{"compound": "Ra3Rh(CN)3", "space_group": "P6_3/m, #176", "method": "DFT (r2SCAN)", "avg. Bader charge (Ra) [e]": 1.49, "avg. Bader charge (Rh) [e]": -0.37, "avg. Bader charge (C) [e]": 0.31, "avg. Bader charge (N) [e]": -1.68}
{"compound": "Sr2V(BO3)2", "space_group": "R-3m", "method": "r²SCAN+U", "avg. Bader charge (Sr) [e]": 1.64, "avg. Bader charge (V) [e]": 1.56, "avg. Bader charge (B) [e]": 2.40, "avg. Bader charge (O) [e]": -1.60}
{"compound": "Mg2Pd5Pt5", "space_group": "C2/m", "method": "DFT (r2SCAN)", "avg. Bader charge (Mg) [e]": 1.62, "avg. Bader charge (Pd) [e]": -0.15, "avg. Bader charge (Pt) [e]": -0.50}
{"compound": "Ba2RhPtN", "space_group": "P4/mmm, #123", "method": "r²SCAN+rVV10", "avg. Bader charge (Ba) [e]": 1.30, "avg. Bader charge (Rh) [e]": -0.06, "avg. Bader charge (Pt) [e]": -1.30, "avg. Bader charge (N) [e]": -1.25}
{"compound": "K2CrBr4", "space_group": "P4/mmm, #123", "method": "r²SCAN+U+rVV10", "avg. Bader charge (K) [e]": 0.85, "avg. Bader charge (Cr) [e]": 1.18, "avg. Bader charge (Br) [e]": -0.72}
{"compound": "ScCu4", "space_group": "I4/m, #87", "method": "DFT (r2SCAN)", "avg. Bader charge (Sc) [e]": 1.53, "avg. Bader charge (Cu) [e]": -0.38}
{"compound": "CoNiGe2", "space_group": "Pmc21", "method": "DFT (r2SCAN)", "avg. Bader charge (Co) [e]": -0.14, "avg. Bader charge (Ni) [e]": -0.17, "avg. Bader charge (Ge) [e]": 0.15}
{"compound": "C14H13NO5", "space_group": "P-1", "method": "r²SCAN+rVV10", "avg. Bader charge (C) [e]": 0.15, "avg. Bader charge (H) [e]": 0.16, "avg. Bader charge (O) [e]": -0.91, "avg. Bader charge (N) [e]": 0.35}
{"compound": "ThPtAs", "space_group": "P3m1", "method": "DFT (r2SCAN)", "avg. Bader charge (Th) [e]": 1.96, "avg. Bader charge (Pt) [e]": -1.30, "avg. Bader charge (As) [e]": -0.66}
{"compound": "PdPtCu3", "space_group": "C2/m, #12", "method": "DFT (r2SCAN)", "avg. Bader charge (Pd) [e]": -0.23, "avg. Bader charge (Pt) [e]": -0.46, "avg. Bader charge (Cu) [e]": 0.23}
{"compound": "Cu3ScTe3", "space_group": "R-3, #148", "method": "DFT (r2SCAN)", "avg. Bader charge (Cu) [e]": 0.23, "avg. Bader charge (Sc) [e]": 1.65, "avg. Bader charge (Te) [e]": -0.77}
{"compound": "SrPd4As2", "space_group": "Cmmm, #65", "method": "DFT (r2SCAN)", "avg. Bader charge (Sr) [e]": 1.45, "avg. Bader charge (Pd) [e]": -0.24, "avg. Bader charge (As) [e]": -0.24}
{"compound": "CrNbS5", "space_group": "P2_1/m, #11", "method": "r²SCAN+rVV10", "avg. Bader charge (Cr) [e]": 1.40, "avg. Bader charge (Nb) [e]": 1.89, "avg. Bader charge (S) [e]": -0.66}
{"compound": "YInO3 (yttrium indium oxide)", "space_group": "P6_3/mmc, #194", "method": "DFT (r2SCAN)", "avg. Bader charge (Y) [e]": 2.27, "avg. Bader charge (In) [e]": 1.92, "avg. Bader charge (O) [e]": -1.39}
{"compound": "CaPd2Ga2", "space_group": "I4/mmm", "method": "DFT (r2SCAN)", "avg. Bader charge (Ca) [e]": 1.44, "avg. Bader charge (Pd) [e]": -0.71, "avg. Bader charge (Ga) [e]": -0.01}
{"compound": "Ca2BiRhO6", "space_group": "P2_1/c, #14", "method": "DFT (r2SCAN)", "avg. Bader charge (Ca) [e]": 1.60, "avg. Bader charge (Bi) [e]": 2.42, "avg. Bader charge (Rh) [e]": 1.46, "avg. Bader charge (O) [e]": -1.18}
{"compound": "Ce4ON3", "space_group": "Cmmm", "method": "DFT (r2SCAN)", "avg. Bader charge (Ce) [e]": 1.70, "avg. Bader charge (O) [e]": -1.43, "avg. Bader charge (N) [e]": -1.79}
{"compound": "La2RuAl3", "space_group": "R-3m, #166", "method": "DFT (r2SCAN)", "avg. Bader charge (La) [e]": 1.13, "avg. Bader charge (Ru) [e]": -1.76, "avg. Bader charge (Al) [e]": -0.17}
{"compound": "YGa2Al", "space_group": "Pnma", "method": "DFT (r2SCAN)", "avg. Bader charge (Y) [e]": 1.61, "avg. Bader charge (Ga) [e]": -1.36, "avg. Bader charge (Al) [e]": 1.12}
{"compound": "KNaSe3", "space_group": "Cmc2_1, #36", "method": "r²SCAN+rVV10", "avg. Bader charge (K) [e]": 0.79, "avg. Bader charge (Na) [e]": 0.87, "avg. Bader charge (Se) [e]": -0.55}
{"compound": "C3H9AlO9", "space_group": "R-3, #148", "method": "r²SCAN+rVV10", "avg. Bader charge (Al) [e]": 2.62, "avg. Bader charge (H) [e]": 0.48, "avg. Bader charge (C) [e]": 1.70, "avg. Bader charge (O) [e]": -1.33}
{"compound": "Ti4Cu2In5", "space_group": "P2/m, #10", "method": "DFT (r2SCAN)", "avg. Bader charge (Ti) [e]": 1.12, "avg. Bader charge (Cu) [e]": -1.02, "avg. Bader charge (In) [e]": -0.49}
{"compound": "CaSc5In6", "space_group": "Immm", "method": "DFT (r2SCAN)", "avg. Bader charge (Ca) [e]": 1.25, "avg. Bader charge (Sc) [e]": 1.34, "avg. Bader charge (In) [e]": -1.32}
{"compound": "ScPd5Ga2", "space_group": "I4/mmm", "method": "DFT (r2SCAN)", "avg. Bader charge (Sc) [e]": 1.67, "avg. Bader charge (Pd) [e]": -0.58, "avg. Bader charge (Ga) [e]": 0.61}